CoNi<sub>2</sub>Si<sub>6</sub> [C2/m], neutral Si-on-Co antisite defect (Si<sub>Co</sub>), relative to the pure elements, supercell of 36 atoms by r²SCAN => E<sub>f</sub> 4.33 eV
W<sub>2</sub>MoS<sub>4</sub>Se<sub>2</sub> [Cm], neutral Se vacancy (V<sub>Se</sub>) (next to 1 Mo and 2 W), relative to the pure elements, supercell of 27 atoms by PBE+D3(BJ) => E<sub>f</sub> 2.83 eV
NaCrSe<sub>2</sub> [R-3m], Ca replacing Na (Ca<sub>Na</sub>), 1/7 substitution by r²SCAN => net μ<sub>spin</sub> per cell 22 μB, maximum site-projected spin moment 3.298 μB
ZnSnPAs [Pmm2] by PBE => unit cell dimension a 4.122 Å, cell length b 4.132 Å, c 5.805 Å
FeNiB<sub>2</sub> [P2<sub>1</sub>/m], neutral Fe vacancy (V<sub>Fe</sub>), relative to the pure elements, supercell of 32 atoms by PBEsol => E<sub>f</sub> 2.31 eV
CsLaSi4 [C2221], K substituting for Cs, 12.5% K by PBEsol => density of states within about 0.4 eV of the Fermi energy 0.320 states/eV per atom
HfTi<sub>2</sub>VSi<sub>4</sub> [Pmmm] by PBE => density of states within about 0.4 eV of the Fermi energy 0.631 states/eV per atom
Tl2VCS [P-6m2], (11-20) surface, 5.2 Å film by r²SCAN (remark: doubtful: it includes the strain energy of another functional's geometry) => surface energy 0.55 J m⁻²
In<sub>6</sub>P<sub>3</sub>Sb<sub>2</sub>As [Cm] by PBEsol (remark: doubtful) => Debye temperature derived from elastic moduli 226.7 K
Al3Co [Pm-3m] by LDA => longitudinal sound speed in the polycrystalline material 7.253 km/s, transverse sound velocity v<sub>t</sub> of the polycrystalline aggregate 3.949 km/s, Debye temperature derived from elastic moduli 557.8 K
Sr<sub>2</sub>ZrSnO<sub>6</sub> [Fm-3m] by LDA => G<sub>VRH</sub> 95.99 GPa, E<sub>Hill</sub> 243.5 GPa, elastic stiffness constant C<sub>11</sub> 347.4 GPa, elastic stiffness constant C<sub>12</sub> 89.07 GPa, elastic stiffness constant C<sub>44</sub> 78.58 GPa, Poisson's ratio ν<sub>H</sub> in the Hill approximation 0.268
ordered Ta<sub>0.5</sub>Nb<sub>0.5</sub>N [Imm2], (100) surface, slab thickness = 8.7 Å by PBEsol => mean nearest-neighbour (NN) spacing 2.106 Å, slab thickness between the outermost nuclei 7.072 Å, shortest interatomic contact 1.977 Å
MoSeTe [R3m], sheet, 1 layer by rVV10 (remark: doubtful) => E<sub>vac</sub> − E<sub>CBM</sub> 4.23 eV
YNi<sub>2</sub>Si<sub>2</sub> [I4/mmm], (100) surface, slab thickness = 3.9 Å by PBE => density of states within about 0.2 eV of the Fermi energy 0.700 states/eV per atom
1T-TiS<sub>2</sub>, neutral Ti interstitial (Ti<sub>i</sub>), S-rich chemical potentials, 27 atoms per supercell, biaxial ε<sub>∥</sub> = +1.5% in (0001) by vdW-DF-cx (remark: doubtful: it includes the strain energy of another functional's geometry) => E<sub>f</sub> 1.90 eV
ZrSn2S6, sheet by PBEsol => E<sub>vac</sub> − E<sub>CBM</sub> 5.67 eV
BaSrPb<sub>2</sub>O<sub>6</sub> [Imm2] by PBE => calculated E<sub>g</sub> 0.37 eV
fluorite-type NiSi<sub>2</sub> by WC => density of states within about 0.4 eV of the Fermi energy 0.268 states/eV per atom
TiAl<sub>2</sub> [Cmcm], (001) surface, slab thickness = 3.8 Å by PBE => density of states within about 0.2 eV of the Fermi energy 1.287 states/eV per atom
HfO2 [P42/nmc], (100) surface, 7.1 Å film by PBE+rVV10L => E<sub>vac</sub> − E<sub>CBM</sub> 2.00 eV [experiment: HfO2 (phase not stated): electron affinity 2.7 eV]
In<sub>6</sub>Al<sub>2</sub>P<sub>6</sub>SbAs [Cm] by PBEsol (remark: doubtful) => reciprocal of the direction-averaged inverse hole effective mass 0.151 m0
MgCoF4 [Cmmm], (010) surface, 6.6 Å film by PBE => maximum site-projected spin moment 2.809 μB
Sn4Ge3 [C2/m], (001) surface, 12.3 Å film by PBE => mean nearest-neighbour (NN) spacing 2.874 Å, slab thickness between the outermost nuclei 9.994 Å, shortest interatomic contact 2.783 Å
Fe3Sn [P63/mmc], neutral Fe vacancy, 24-atom cell by PBEsol => average displacement of first-nearest-neighbor atoms away from the defect site -0.015 Å, largest displacement of a host atom 0.137 Å